DFT results

1. La3ScAs4 (P-3m1): r2SCAN+rVV10 formation energy -1.72 eV/atom
2. Ba$_3$Sc$_2$P$_4$ (I4$_1$/acd): r²SCAN formation energy -1.36 eV/atom
3. YNbF$_6$ (P-1): r²SCAN formation energy -3.72 eV/atom
4. Zn4FeScO7 (P63/mmc): r2SCAN+U formation energy -2.12 eV/atom
5. Mn2Si3O8 (P-4): r²SCAN formation energy -2.66 eV/atom
6. CaCu2O3 (Pmmn): r2SCAN+U formation energy -1.62 eV/atom
7. Si$_3$S$_7$ (P1): r2SCAN+rVV10 formation energy -0.67 eV/atom
8. Sr$_2$WO$_4$S (P-1): r²SCAN formation energy -2.71 eV/atom
9. Ca$_5$GeP$_2$ (Pnma): r²SCAN formation energy -1.08 eV/atom
10. CoAu2Mo2Te5 (P21/m): r2SCAN+rVV10 formation energy -0.04 eV/atom
11. SrFeAsO (P2$_1$/m): r²SCAN formation energy -1.48 eV/atom
12. Ba$_2$WS$_5$ (Cmcm): r²SCAN formation energy -1.54 eV/atom
13. NaCaNb$_3$W$_3$O$_{18}$ (P-3m1): r²SCAN formation energy -2.57 eV/atom
14. Mn4OsIr2Ga (I-4m2): r²SCAN formation energy -0.24 eV/atom
15. YCoMnF$_7$ (P2$_1$/c): r2SCAN+U formation energy -3.38 eV/atom
16. MoRh$_2$Cu (P2$_1$/m): r²SCAN formation energy -0.15 eV/atom